DFT results

Q: What does r2SCAN meta-GGA give for Mn<sub>3</sub>Co<sub>8</sub>Si<sub>5</sub> (Pm-3m)?
A: The mean atoms-in-molecules (AIM) charge on Mn is 0.64 e, the mean atoms-in-molecules (AIM) charge on Co is -0.42 e and the mean atoms-in-molecules (AIM) charge on Si is 0.28 e.

Q: What does r2SCAN meta-GGA give for Ca3Sc2ZrAs6 (C2/m)?
A: The Zr quadrupolar coupling constant C<sub>Q</sub> (absolute value) is 1.34 MHz and the highest ν<sub>NQR</sub>(Zr) is 0.401 MHz.